Calculated properties

Formula; Space group; System; Theory; Substitution energy E_sub [eV]
GaAlP2; R3m; Ge substituting for P (next to 1 Al and 3 Ga), 1 in 14; PBEsol; 1.91